First-principles data

Crystal  Symmetry  Theory  Result
orthorhombic La2HfTe5  Pnma  r2SCAN+rVV10  density 7.43 g/cc; energy above the lowest-energy combination of other phases 9 meV atom⁻¹; atomisation energy per atom 4.98 eV/atom
AgV2O6  C2/c  r2SCAN+U  density 3.85 g/cc; energy above the lowest-energy combination of other phases 32 meV atom⁻¹